Within DFT (PBEsol), tetragonal Na₄BaS₂Br₂ (space group #123) (remark: doubtful: the cell is unstable against strain in DFT) is found to have a G_H of 7.40 GPa, a polycrystalline Young's modulus (Hill) of 19.92 GPa, an elastic stiffness c11 of 36.20 GPa, an elastic stiffness c12 of 17.77 GPa, an elastic stiffness c13 of 14.30 GPa and an elastic stiffness c33 of 30.80 GPa.
trigonal In₂Ga₃AlSb₆ (space group #156) was studied in PET-MAD-S 1.6 (machine-learned potential), where its G_H equals 25.42 GPa, its polycrystalline Young's modulus (Hill) equals 64.45 GPa, its elastic stiffness c11 equals 83.13 GPa, its elastic stiffness c12 equals 30.55 GPa, its elastic stiffness c13 equals 22.46 GPa and its elastic stiffness c33 equals 98.68 GPa.
Within DFT (PBE), tetragonal ZrGeO₄ (zirconium germanate) (space group #119) is found to have a G_H of 50.99 GPa, a polycrystalline Young's modulus (Hill) of 138.2 GPa, an elastic stiffness c11 of 272.4 GPa, an elastic stiffness c12 of 87.54 GPa and an elastic stiffness c13 of 121.4 GPa.
Within DFT (PBEsol), tetragonal TiS₂ (titanium disulfide) (space group #122) is found to have a G_H of 9.34 GPa, a polycrystalline Young's modulus (Hill) of 23.01 GPa, an elastic stiffness c11 of 23.93 GPa, an elastic stiffness c12 of 2.22 GPa and an elastic stiffness c13 of 13.21 GPa.
tetragonal LaCu₄Al₈ (space group #139) was studied in PET-MAD-S 1.6 (machine-learned potential), where its G_H equals 56.48 GPa, its polycrystalline Young's modulus (Hill) equals 139.0 GPa, its elastic stiffness c11 equals 172.7 GPa, its elastic stiffness c12 equals 46.21 GPa, its elastic stiffness c13 equals 45.99 GPa and its elastic stiffness c33 equals 153.9 GPa.
Within PET-OMat-S (machine-learned potential), chalcopyrite ZnSnAs2 (space group I-42d) is found to have a G_H of 27.61 GPa, a polycrystalline Young's modulus (Hill) of 70.13 GPa, an elastic stiffness c11 of 73.23 GPa, an elastic stiffness c12 of 39.25 GPa, an elastic stiffness c13 of 39.10 GPa and an elastic stiffness c33 of 75.86 GPa. Experimentally, ZnSnAs2 (I-42d) has a Young's modulus of 98 GPa.
Within PET-OMat-S (machine-learned potential), V3NbC4 (space group Cmmm) is found to have a G_H of 187.5 GPa, a polycrystalline Young's modulus (Hill) of 456.9 GPa, a Poisson's ratio from the Hill-averaged bulk and shear moduli of 0.219, a longitudinal acoustic velocity (polycrystalline average) of 9.082 km s⁻¹, a shear sound speed (polycrystalline) of 5.449 km s⁻¹ and a Debye temperature (elastic) of 842.7 K.
orthorhombic TiTaW₂ (space group #35) was studied in EAM (force field), where its G_H equals 87.04 GPa, its polycrystalline Young's modulus (Hill) equals 228.6 GPa, its Poisson's ratio from the Hill-averaged bulk and shear moduli equals 0.313, its longitudinal acoustic velocity (polycrystalline average) equals 4.655 km s⁻¹, its shear sound speed (polycrystalline) equals 2.427 km s⁻¹ and its Debye temperature (elastic) equals 315.9 K.